Simulation summary

[PBEsol] TaNiF6 (I4/mmm, no. 139): lattice parameter a = 5.708 angstrom, c = 8.011 angstrom, D_calc = 4.500 g cm⁻³, avg. NN distance rNN = 1.946 angstrom
[r2SCAN] PtMo3B4 (Pmmm, no. 47), +0.5% uniaxial strain parallel to [100]: lattice parameter a = 3.084 angstrom, unit-cell parameter b = 3.189 angstrom, c = 8.487 angstrom, D_calc = 10.47 g cm⁻³, avg. NN distance rNN = 2.070 angstrom, shortest Pt–neighbor distance in the first coordination shell = 2.364 angstrom